## AlN, W incorporated on the Al sublattice, 1×10²⁰ defects per cm³ in the +2 charge state, 1 unpaired spin each, without phonon-carrier scattering, isotropic average
r2SCAN + T-matrix and Boltzmann transport results
remark: this method missed its lab check on dopants that give free carriers; leaves out scattering by the defect's spin or reorientation; the force constants are rough
κ_L (300 K, defect mass perturbation only): 122 W/mK

## amorphous In-Zn-O with In:Zn = 1:5, O atom (bonded to 5 Zn; to 4 Zn without the defect; 3.28 Å from the defect) at interstitial H (charge -1; as a hydroxyl; nearest metals Zn at 2.4 Å, Zn at 2.4 Å, Zn at 2.7 Å, Zn at 2.7 Å and Zn at 3.0 Å)
DFT (r2SCAN) results
remark: not checked against measurements; a learned potential made the glass; it may ionize in a larger cell; metals trap two of the electrons, and in HSE06 such forms are almost never as stable as charge +1; includes a lasting rearrangement of the glass; without the cell's charged background, about 0.2 eV higher per unit of positive charge; with the core hole its sign may differ
O 1s binding energy shift in the initial-state approximation, relative to the O mean in the pristine film: 0.00 eV
change in the atom's initial-state O 1s binding energy on introducing the defect: 0.03 eV

## Al-precovered Mo(321) (5.4 Al per nm²) with adsorbed MoOCl4, slab cell with a surface area of 1.11 nm²
optB88-vdW//rev-vdW-DF2 results
remark: the same calculation in rev-vdW-DF2 missed its lab check on clean surfaces; an adsorbed state may be short-lived; it may split as it lands
adsorption energy ΔE_ads (exothermic negative): -5.19 eV
change in adsorption energy relative to the clean surface (positive = weaker binding): 1.60 eV

## GaSb (F-43m) at a substitutional Mg doping level of 5.5×10²⁰ cm⁻³ (Ga-site dopant fraction x = 3.12%), neutral dopants in a periodic supercell, lattice constants fixed at the undoped r2SCAN+rVV10 values, without SOC
TASK on r2SCAN geometries results
remark: not checked against measurements
number of free holes contributed by each dopant atom: 1

## Hf(CH3O)4 + HBr → Hf(CH3O)3Br + CH3OH (gas-phase protonolysis)
PBE0-D3(BJ)//ωB97X-D3(BJ) results
remark: the same calculation in ωB97M-V missed its lab check on transition metals' reaction enthalpies
ΔH of reaction at 298 K: -42.9 kJ mol⁻¹

## hydroxylated m-HfO2(-111) with terminal and bridging OH coverages of 2.3 and 2.3 nm⁻², Ti atom (bonded to 4 O, and to O of the surface) of intact adsorbed Ti(OMe)4, adsorbate coverage of 0.76 per nm²
HSE06 ΔSCF on r2SCAN+rVV10 geometries results
remark: not checked against measurements; a bond of the surface opens; less sure, as electrons probably drifted into a level that the hole pulls down; less sure for a transition metal in a compound
core-level Ti 2p3/2 binding-energy shift (relative to Ti bonded to 4 O in gaseous Ti(OMe)4): 0.74 eV

## free-standing (100) slab of antipolar orthorhombic (Pbca) Hf0.5Zr0.5O2 with 6 cation layers, indices based on a 10.0 × 5.2 × 5.1 Å unit cell, layered Hf/Zr ordering, 2 adsorbed NH3 per face, 27 Å² surface cell
r2SCAN+rVV10 results
remark: not checked against measurements; the lowest empty level may be a vacuum state; sensitive to the arrangement of H; the k-mesh can miss a band edge
χ (mean of both faces): 0.45 eV
calculated bandgap energy (counting any surface states): 4.2 eV

## BaTiO3 [No. 99], tetragonal perovskite phase, [101] shear on (010), remaining stresses relaxed to zero
DFT (r2SCAN) results
remark: this method missed its lab check; in r2SCAN the structure is unstable, or nearly so, even before it's strained; the structure may change to another form before the highest stress; the functionals may not fail in the same way; earlier instabilities weren't tested; the crystal gives way abruptly
theoretical shear strength at the first true-stress peak: 12.3 GPa

## bixbyite In2O3 [No. 206], complex of Sn incorporated on the In sublattice and the O vacancy, In site type: 6 × O at mean 2.19 Å, spin polarization 1 μB at q = +2 and 0 μB at q = +1
DFT (r2SCAN) results
remark: one charge is never the lowest (negative U); the pair isn't bound at some charges; the host also self-traps holes; such values missed their lab check
full width at half maximum of the emission band at 0 K for hole capture at charge +1: 0.39 eV

## IrO2 [No. 136], Hf incorporated on the Ir sublattice, chemical-potential range limited by precipitation of the pure elements or by vacancies forming spontaneously, without other compounds as competing phases
RPBE on r2SCAN geometries results
remark: not checked against measurements
defect formation energy of dissolved Hf, Ir-rich chemical potentials, bulk Hf reference: -7.06 eV
defect formation energy of dissolved Hf, O-rich chemical potentials, bulk Hf reference: -8.88 eV

## Ti3SiC2 [No. 194], Na diffusion via vacancies, replacing silicon, with a silicon-site vacancy as its partner
RPBE on r2SCAN geometries results
remark: not checked against measurements; activation energies built on it missed their lab check
migration barrier within the (001) plane: 0.82 eV
highest transition-state energy among the impurity hops, referenced to the ground-state impurity–vacancy complex: 0.69 eV

## surface reaction C2H4(a) → CH2CH(a) + H(a) on the Si termination of HfSi(210) (unit cell axes b < c < a)
RPBE//rev-vdW-DF2 results
E_TS − E_IS, with the adsorbed reactant as initial state: 1.01 eV
E_TS relative to the gas-phase reactant: 0.75 eV